DFT results

Compound & Space group & Functional & Lattice parameter a [Å] & Unit cell dimension c [Å] \\
\hline
HoFe4Ni5Si4 & I4/mcm & DFT-PBE & 7.772 & 11.44 \\